{"formula": "Sr2Ga3", "sg": "Cmcm", "case": "neutral H interstitial, 50-atom cell", "xc": "PBEsol", "density of states within about 0.4 eV of the Fermi level [states/eV per atom]": 0.616}
{"formula": "tetragonal TaW6Al", "sg": "#123", "case": "neutral vacant Ta site, 32-atom supercell", "xc": "r2SCAN", "mean outward shift of the defect site's first shell of neighbours [Å]": -0.084, "largest shift of a host atom [Å]": 0.084}
{"formula": "YInAl2N4", "sg": "I-4", "case": "neutral Al vacancy (site 1 of 2), 40-atom cell", "xc": "mBEEF", "net spin moment of the cell [μB]": 3, "largest spin moment on one atom [μB]": 0.468}
{"formula": "tetragonal La8SiSb5", "sg": "#82", "case": "neutral vacant La site (3-fold site), 28 atoms per supercell, pure elements as reference", "xc": "r2SCAN+SOC", "remark": "doubtful: it includes the strain energy of another functional's geometry", "formation energy [eV]": 1.9}
{"formula": "tetragonal ScZr3Pd12", "sg": "#123", "case": "neutral antisite Zr on the Pd sublattice (site 1 of 5), 32 atoms per supercell, pure elements as reference", "xc": "SevenNet-0 (machine-learned potential)", "formation energy [eV]": 1.4}
{"formula": "tetragonal MgZrPd2", "sg": "#123", "xc": "PET-OMAD-S (machine-learned potential)", "formation energy [eV per atom]": -0.7}
{"formula": "orthorhombic GeSi2", "sg": "#69", "case": "neutral vacant Ge site (next to 2 Ge and 2 Si), Si-rich environment, 60 atoms per supercell", "xc": "PET-OMat-S (machine-learned potential)", "formation energy [eV]": 2.9}
{"formula": "cubic YB6", "sg": "#221", "case": "Sn at the Y position, 1-in-8 replacement", "xc": "r2SCAN", "substitution energy [eV]": 5.0}
{"formula": "tetragonal Ag5Al4", "sg": "#139", "case": "neutral C interstitial defect, Al-rich environment, 27 atoms per supercell", "xc": "MACE-MPA-0 (machine-learned potential)", "formation energy [eV]": 1.5}
{"formula": "cubic V", "sg": "#223", "case": "(001) slab, t_film = 4.1 Å", "xc": "r2SCAN", "work function [eV]": 4.3, "experiment": "V (Im-3m): work function = 4.12 eV (thermionic)"}
{"formula": "monoclinic ordered GaSe0.125S0.875", "sg": "#8", "xc": "r2SCAN+D3(BJ)", "theoretical band gap [eV]": 1.9}
{"formula": "hexagonal RhB", "case": "(10-10) slab, t_film = 5.8 Å", "xc": "r2SCAN", "surface energy [J/m²]": 2.5}
{"formula": "tetragonal Ti8CN3", "sg": "#115", "case": "neutral vacant Ti site (site 1 of 4), 24 atoms per supercell, pure elements as reference", "xc": "r2SCAN", "formation energy [eV]": 3.9}
{"formula": "orthorhombic Al2O3", "sg": "#60", "case": "Sb at the Al position, 1-in-16 replacement", "xc": "SevenNet-l3i5 (machine-learned potential)", "substitution energy [eV]": 6.9}
{"formula": "monoclinic CaMn2Bi2", "sg": "#11", "case": "(010) slab, t_film = 8.1 Å", "xc": "PBEsol", "remark": "not the ground state", "work function [eV]": 3.7}
{"formula": "tetragonal Ta4VGe3", "sg": "#140", "xc": "PBEsol", "remark": "without LO-TO splitting", "highest zone-center phonon [cm⁻¹]": 330}
{"formula": "DyTl", "sg": "Pm-3m", "xc": "HSE06", "theoretical band gap [eV]": 0.0}
{"formula": "monoclinic Rb6Na2Au4Bi3Sb", "sg": "#8", "xc": "BLYP", "remark": "doubtful: it includes the strain energy of another functional's geometry", "formation energy [eV per atom]": -0.5}
{"formula": "trigonal Rb2LiCrI6", "sg": "#164", "case": "(10-10) slab, t_film = 20.5 Å", "xc": "HSE06", "magnetic moment [μB per atom]": 0.3}
{"formula": "Heusler ThAu2In", "case": "(110) slab, t_film = 12.5 Å", "xc": "OFR2", "work function [eV]": 3.9}
{"formula": "orthorhombic ordered TiPtGe0.4Si0.6", "sg": "#44", "xc": "PBEsol", "remark": "doubtful", "mean electronic relative permittivity": 18.43, "long-wavelength refractive index (mean over directions)": 4.293}
{"formula": "tetragonal Ti4AgIn3", "sg": "#139", "case": "neutral vacant In site (next to 4 In and 8 Ti), 32 atoms per supercell, pure elements as reference", "xc": "PET-OMat-S (machine-learned potential)", "formation energy [eV]": 1.9}
{"formula": "tetragonal CuCd2AlS4", "sg": "#82", "xc": "HSE06", "theoretical band gap [eV]": 2.3}
{"formula": "LaYBi", "sg": "I4/mmm", "case": "(001) surface, 8.9 Å film", "xc": "vdW-DF-cx", "remark": "doubtful: it includes the strain energy of another functional's geometry", "surface energy [J/m²]": 0.9}